DFT results

With r²SCAN+rVV10, we obtain for the etch step (*N)Si(OH)3 + H2O(g) + H2O(g) → *NH + H2O(g) + Si(OH)4(g) (H2O breaking the last Si-N back bond, with a second H2O as the proton's relay; once the site has reacted with 2 H2O) on amorphous Si3N4 functionalized with NH2 (4.3/nm²) and NH (4.3/nm²) (at the Si that starts bonded to O at 1.63, O at 1.64, O at 1.64 and N at 1.71 Å, whose 1.71 Å bond breaks, 1.16 nm² cell) (remark: one patch of a glass that a learned potential made; one site of one small amorphous model; the surface is metastable, as it has a lower form) a Si-O distance at the transition state (a bond that the reaction forms) of 2.11 Å, a O-H distance at the transition state (a bond that the reaction forms) of 1.39 Å, a N-H distance at the transition state (a bond that the reaction forms) of 1.15 Å, an O-H distance at the TS (shorter of the two bonds cleaved) of 1.07 angstrom, an O···H distance in the TS, longer of the two bonds that break of 1.46 angstrom and a silicon–nitrogen separation in the transition state for the bond that breaks of 1.87 angstrom. With r²SCAN+rVV10, we obtain for the reaction O-SiCl3* + OH → O-SiCl2(OH)* + Cl (ligand's substitution by a radical; following O-H* + SiCl4 → O-SiCl3* + HCl; the grafted Si is bonded to one O of the surface) on SiO2(101) (α-cristobalite, 4.9 single silanols/nm²) (1.63 nm² cell) a TS bond length of the new Si-O bond of 2.48 angstrom and a saddle-point distance R(Si···Cl) of the bond broken in the reaction of 2.06 angstrom. With r²SCAN+rVV10, we obtain for the etch step (*O)Si(OH)3 + H2O(g) → *OH + Si(OH)4(g) (H2O breaking the last Si-O back bond; once the site has reacted with 2 H2O) on amorphous Si2N2O with 1.7 NH2, 3.4 OH and 3.4 NH per nm² (at the Si that starts bonded to O at 1.62, O at 1.63, O at 1.63 and O at 1.68 Å, whose 1.68 Å bond breaks, 1.18 nm² cell) (remark: one patch of a glass that a learned potential made; one site of one small amorphous model; the surface is metastable, as it has a lower form) a Si-O distance at the transition state (a bond that the reaction forms) of 1.82 Å, a O-H distance at the transition state (a bond that the reaction forms) of 1.94 Å, an oxygen–hydrogen separation in the transition state for the bond that breaks of 0.98 angstrom and a silicon–oxygen separation in the transition state for the bond that breaks of 2.21 angstrom.